DFT results

* NbWMo₂S₈ (Pmm2): TPSS calculated Eg 0.00 eV
* La₂Mn₂RhSi₅ (Ibam): DFT (PBE) cell volume per atom 17.3 Å3/atom
* TiMoS3Se (P3m1), -0.75% biaxial strain in the (0001) plane: DFT-LDA near-Fermi-level density of states (DOS, window half-width ≈ 0.4 eV) 0.305 states/eV per atom
* BaGd2MnO5 (P4/mbm): PBE+U formation energy from the elements -3.13 eV/atom